DFT results

[PBE] high quartz (silicon dioxide): total energy with respect to the C2/c structure = 8.51 meV/atom